Simulation summary

Task: estimate the r²SCAN result for Taᵢ diffusion in niobium disilicide (NbSi₂) (space group #180).
Answer: Bader charge of Ta in the lowest-energy configuration 0.87 e, m_Ta, lowest-energy state 0 μ_B, ΔV_rel (ground state) 22.5 Å3, minimum Ta-Si distance in the ground state 2.57 Å and minimum Ta-Nb distance in the ground state 2.59 Å

Q: What does r²SCAN give for interstitial Ta in amorphous In₂O₃ (charge state +5, averaged over cells) (remark: a learned potential made the glass)?
A: The q_Bader(Ta) at the starting point of migration is 3.01 e, the net spin moment at the start of migration is 0.0 μ_B, the minimum Ta–neighbour separation at the beginning of the migration path is 1.86 Å and the E_strain(IS) of the amorphous host, migration is 9.52 eV.

Task: estimate the r²SCAN result for a Ta atom (bonded to 5 N at 2.06 to 2.32 Å and 1 F at 2.21 Å; bonded to the added F; in the electrode's outer plane) at F on O's site (2.1 Å into the amorphous Al2O3 from the electrode's outer plane) in a stack of amorphous Al2O3 between TaN(001) electrodes with 4.8 more O per nm² (remark: one small model of the interface; the stack has a lower, rebuilt form).
Answer: topological (Bader) charge of Ta in the ground state 2.20 e

Task: estimate the r2SCAN on r2SCAN+rVV10 geometries result for a surface Ta atom (bonded to 5 N, and to 2 C of the adsorbate; 0.6 Å below the adsorbate-free surface's top heavy atom) beside intact adsorbed thiophene on distorted, bare (100) slab of cubic TaN (coverage 0.65 × 10¹⁴ cm⁻²) (remark: the thin slab distorts; the surface is metastable, as it has a lower form).
Answer: Q_Bader of Ta (ground state) 1.85 e and net Bader charge of the core-ionized tantalum atom, core-hole charge included 1.35 e

Q: What does r2SCAN on r2SCAN+rVV10 geometries give for a surface Ta atom (bonded to 10 Ta, and to N of the adsorbate; 0.3 Å above the adsorbate-free surface's top heavy atom; one of 2 alike) beside intact adsorbed SiMe2(NMe2)2 on bare Ta(110) (coverage 0.81 per nm²) (remark: at best metastable, as a reacted form is lower)?
A: The Q_Bader of Ta (ground state) is 0.20 e and the net Bader charge of the core-ionized tantalum atom, core-hole charge included is -0.50 e.

Q: What does r2SCAN on r2SCAN+rVV10 geometries give for a Ta atom (bonded to 5 N) of intact adsorbed Ta(NMe2)5 on NiSi(010) (clean surface, Pnma indexing, b = shortest axis) (coverage 0.44 × 10¹⁴ cm⁻²) (remark: the thin slab distorts; the surface is metastable, as it has a lower form; at best metastable, as a reacted form is lower)?
A: The Q_Bader of Ta (ground state) is 2.50 e, the net Bader charge of the core-ionized tantalum atom, core-hole charge included is 2.06 e and the number of electrons gained by the adsorbate on core-hole formation from Bader analysis, which overestimates the charge transfer is 1.01.

Task: estimate the GGA-PBEsol result for cleavage along a (0001) plane doped with Ta at Co sites in cobalt (Co) (space group #194) (4.78 Ta atoms/nm² (1 per 4 primitive in-plane cells), charge-neutral supercell, cleavage plane between atomic layers 1.98 Å apart, Ta in the crystal prior to cleavage).
Answer: Bader charge on Ta 1.10 e, d_min(Ta-Co) 2.457 Å, μ(Ta) 0.41 μ_B and expansion perpendicular to the sheet 0.18 Å

Task: estimate the r²SCAN result for Ta on Pd's site in Pd2Si (space group P-62m) (the lowest of the inequivalent sites).
Answer: Bader charge on Ta 1.36 e, μ(Ta) 0 μ_B, defect relaxation volume 3.8 Å3, d_min(Ta-Si) 2.71 Å and d_min(Ta-Pd) 2.79 Å

Task: estimate the r2SCAN on r2SCAN+rVV10 geometries result for a Ta atom (bonded to 5 Cl, and to 2 N of the surface) of intact adsorbed TaCl5 on clean (101̄0)-oriented GaN surface (coverage 1.01 × 10¹⁴ cm⁻²) (remark: partly dissociated, with a bond stretched by over 18%; less sure, as electrons probably drifted into a level that the hole pulls down).
Answer: net Bader charge of the core-ionized tantalum atom, core-hole charge included 2.13 e and number of electrons gained by the adsorbate on core-hole formation from Bader analysis, which overestimates the charge transfer 0.72